Ba4SeTe3 (Cmmm), P_Se, sublattice concentration 1/4 / DSH / total spin moment per cell 1 μB / largest local spin magnetic moment μ_spin 0.323 μB
FrCuAs (C2/m), (010) surface plane, 8.3 Å thick layer / r2SCAN+D3(BJ)-ATM+SOC / N(E) within ~0.2 eV of EF 0.950 states/eV per atom